Calculated properties

Formula	Method	Remark	Result
I-42d zinc germanium phosphide (101) with an I41/amd NbBO4(100) overlayer	r2SCAN+rVV10 with HSE06 band edges	-	valence band discontinuity ΔEv (positive if higher in NbBO4) -3.65 eV; conduction band discontinuity ΔEc (positive if higher in NbBO4) -1.22 eV
Fm-3m hafnium oxide (111) with a P-3m1 CaZn2As2(0001) overlayer	r2SCAN+rVV10 with HSE06 band edges	-	valence band discontinuity ΔEv (positive if higher in CaZn2As2) 4.15 eV; conduction band discontinuity ΔEc (positive if higher in CaZn2As2) -0.0679 eV
P42/mnm TiO2(110) on P42/m PdS(110)	r2SCAN+rVV10 with HSE06 band edges	-	valence band discontinuity ΔEv (positive if higher in TiO2) -2.20 eV; conduction band discontinuity ΔEc (positive if higher in TiO2) 0.294 eV
F-43m ThNiSn(110) on P-43m Cu3NbSe4(110)	r2SCAN+rVV10 with HSE06 band edges	-	valence band discontinuity ΔEv (positive if higher in ThNiSn) 1.09 eV; conduction band discontinuity ΔEc (positive if higher in ThNiSn) -0.827 eV
I4/mmm neodymium oxytelluride (103) with a F-43m gallium antimonide (110) overlayer	r2SCAN+rVV10 with HSE06 band edges	4f levels left out	valence band discontinuity ΔEv (positive if higher in GaSb) 1.19 eV; conduction band discontinuity ΔEc (positive if higher in GaSb) -0.367 eV
P63/mmc molybdenum disulfide (0001) with a 6H silicon carbide (0001)B overlayer	r2SCAN+rVV10 with HSE06 band edges	-	valence band discontinuity ΔEv (positive if higher in SiC) -0.163 eV; conduction band discontinuity ΔEc (positive if higher in SiC) 1.30 eV
Pbca HfO2(001) on Ia-3 Sc2O3(100)	r2SCAN+rVV10 with HSE06 band edges	-	valence band discontinuity ΔEv (positive if higher in HfO2) -0.697 eV; conduction band discontinuity ΔEc (positive if higher in HfO2) -0.373 eV
P63/mmc gallium selenide (0001) with a Fm-3m potassium hexafluorosilicate (111) overlayer	r2SCAN+rVV10 with HSE06 band edges	-	valence band discontinuity ΔEv (positive if higher in K2SiF6) -4.41 eV; conduction band discontinuity ΔEc (positive if higher in K2SiF6) 4.00 eV
P63mc zinc oxide (10-10) with a R-3m AgScO2(11-20) overlayer, coincidence cell 3	r2SCAN+rVV10 with HSE06 band edges	-	valence band discontinuity ΔEv (positive if higher in AgScO2) 0.271 eV; conduction band discontinuity ΔEc (positive if higher in AgScO2) 1.27 eV
P-3m1 magnesium antimonide (10-11) with a P42/mnm titanium dioxide (101) overlayer	r2SCAN+rVV10 with HSE06 band edges	-	valence band discontinuity ΔEv (positive if higher in TiO2) -3.21 eV; conduction band discontinuity ΔEc (positive if higher in TiO2) -0.352 eV
C2 barium dititanate (001) with an I4/mmm bismuth oxyselenide (103) overlayer	r2SCAN+rVV10 with HSE06 band edges	-	valence band discontinuity ΔEv (positive if higher in Bi2O2Se) 0.902 eV; conduction band discontinuity ΔEc (positive if higher in Bi2O2Se) -1.72 eV
F-43m gallium arsenide (110) with a Pm-3m cesium lead bromide (110) overlayer	r2SCAN+rVV10 with HSE06 band edges	-	valence band discontinuity ΔEv (positive if higher in CsPbBr3) -0.419 eV; conduction band discontinuity ΔEc (positive if higher in CsPbBr3) -0.703 eV